DFT results

We ran HSE06 on r2SCAN geometries on B-site-doped BAs (F-43m) with 5.7×10²⁰ Be atoms per cm³ (1.56% of that sublattice) (periodic array of neutral dopants, at the undoped r2SCAN lattice, no spin-orbit coupling) (remark: this method missed its lab check) and found that its optical effective mass of the undoped host at the same hole concentration in the rigid-band approximation is 0.334 m_0 and its unscreened Drude plasma frequency of the pure host with equivalent rigid-band hole doping is 1.53 eV.
We ran r²SCAN on As-site-doped BAs (F-43m) with 5.7×10²⁰ Si atoms per cm³ (1.56% of that sublattice) (periodic array of neutral dopants, at the undoped r2SCAN lattice, no spin-orbit coupling) (remark: the same calculation in HSE06 missed its lab check) and found that its optical effective mass of the undoped host at the same hole concentration in the rigid-band approximation is 0.327 m_0 and its unscreened Drude plasma frequency of the pure host with equivalent rigid-band hole doping is 1.55 eV.
We ran r2SCAN on r2SCAN+rVV10 geometries on 2H-WSe2 (P63/mmc) with 12.5% of the W atoms replaced by V (2.0×10²¹ cm⁻³) (bulk layered crystal, periodic array of neutral dopants, at the undoped r2SCAN+rVV10 lattice, no spin-orbit coupling) (remark: the same calculation in HSE06 missed its lab check) and found that its optical effective mass of the undoped host at the same hole concentration in the rigid-band approximation is 0.904 m_0 and its unscreened Drude plasma frequency of the pure host with equivalent rigid-band hole doping is 1.75 eV.
When Si:In (Fd-3m, [In] = 3.9×10²⁰ cm⁻³, 0.781% of Si sites) (periodic array of neutral dopants, at the undoped r2SCAN lattice, no spin-orbit coupling) is calculated with r²SCAN (remark: the same calculation in HSE06 missed its lab check), the optical effective mass of the undoped host at the same hole concentration in the rigid-band approximation is 0.343 m_0 and the unscreened Drude plasma frequency of the pure host with equivalent rigid-band hole doping is 1.25 eV.
When Si3Ge (P-4m2) with Sb on 1.56% of the Ge sites (1.9×10²⁰ cm⁻³) (ordered alloy, periodic array of neutral dopants, at the undoped r2SCAN lattice, no spin-orbit coupling) is calculated with TASK on r2SCAN geometries (remark: the same calculation in HSE06 missed its lab check; the sampled k-points may miss some valleys), the m*_opt (undoped host + jellium, same electron concentration) is 0.445 m_0 and the unscreened ħω_p (undoped host, same electron count, jellium background) is 0.764 eV.
We ran TASK on r2SCAN geometries on crystalline InAlP2 (P-4m2) with 3.4×10²⁰ cm⁻³ of Mg impurities at 3.12% Al-site occupancy (ordered alloy, periodic array of neutral dopants, at the undoped r2SCAN lattice, no spin-orbit coupling) (remark: the same calculation in HSE06 missed its lab check) and found that its optical effective mass of the undoped host at the same hole concentration in the rigid-band approximation is 0.580 m_0 and its unscreened Drude plasma frequency of the pure host with equivalent rigid-band hole doping is 0.899 eV.
We ran LAK on r2SCAN geometries on crystalline Si3Ge (P-4m2) with 3.8×10²⁰ cm⁻³ of Tl impurities at 3.12% Ge-site occupancy (ordered alloy, periodic array of neutral dopants, at the undoped r2SCAN lattice, no spin-orbit coupling) (remark: the same calculation in HSE06 missed its lab check) and found that its optical effective mass of the undoped host at the same hole concentration in the rigid-band approximation is 0.340 m_0 and its unscreened Drude plasma frequency of the pure host with equivalent rigid-band hole doping is 1.24 eV.
We ran TASK on r2SCAN geometries on bulk SiGe (F-43m) in which Cd substitutes for 6.25% of the Si (N_Cd = 1.5×10²¹ cm⁻³) (ordered alloy, periodic array of neutral dopants, at the undoped r2SCAN lattice, no spin-orbit coupling) (remark: the same calculation in HSE06 missed its lab check) and found that its optical effective mass of the undoped host at the same hole concentration in the rigid-band approximation is 0.364 m_0 and its unscreened Drude plasma frequency of the pure host with equivalent rigid-band hole doping is 3.33 eV.
When Be-doped cubic BN (F-43m) with 3.12% of the B sites substituted (2.7×10²¹ cm⁻³) (periodic array of neutral dopants, at the undoped r2SCAN lattice, no spin-orbit coupling) is calculated with r²SCAN (remark: the same calculation in HSE06 missed its lab check), the optical effective mass of the undoped host at the same hole concentration in the rigid-band approximation is 0.725 m_0 and the unscreened Drude plasma frequency of the pure host with equivalent rigid-band hole doping is 2.25 eV.
We ran r²SCAN on bulk AlSb (F-43m) in which Te substitutes for 6.25% of the Sb (N_Te = 1.1×10²¹ cm⁻³) (periodic array of neutral dopants, at the undoped r2SCAN+rVV10 lattice, no spin-orbit coupling) (remark: the same calculation in HSE06 missed its lab check; the sampled k-points may miss some valleys) and found that its m*_opt (undoped host + jellium, same electron concentration) is 0.413 m_0 and its unscreened ħω_p (undoped host, same electron count, jellium background) is 1.89 eV.
When H_O-doped TiO2 anatase (I41/amd) at 0.781% O-site occupancy (4.6×10^20 cm^-3) (periodic array of neutral dopants, at the undoped r2SCAN lattice, no spin-orbit coupling) is calculated with LAK on r2SCAN geometries (remark: the same calculation in HSE06 missed its lab check), the optical mass for the same number of electrons added to the frozen bands of the undoped host is 0.801 m_0 and the unscreened ħω_p (undoped host, rigid bands, same electron concentration) is 0.887 eV.
When cubic BN (F-43m) with Si on 3.12% of the B sites (2.7×10²¹ cm⁻³) (periodic array of neutral dopants, at the undoped r2SCAN lattice, no spin-orbit coupling) is calculated with r²SCAN (remark: the same calculation in HSE06 missed its lab check), the optical mass for the same number of electrons added to the frozen bands of the undoped host is 0.442 m_0 and the unscreened ħω_p (undoped host, rigid bands, same electron concentration) is 2.88 eV.